Compound  Space group  System  Method  Result
tetragonal Cu2NF  #115  -  DFT-PBEsol  mean density of states in a window of roughly ±0.4 eV centred on EF 0.356 states/eV per atom
orthorhombic WMo2  #69  (1 0 0) face, film 6.3 angstroms in thickness  DFT-PBEsol  mean density of states in a window of roughly ±0.2 eV centred on EF 1.231 states/eV per atom